Calculated properties

cubic Laves phase YNi2 (110)/antiperovskite Ti3AlC (110) stack by r2SCAN+rVV10 -> work of separation 4.30 J/m², shortest distance across 2.51 Å, contact potential 0.724 eV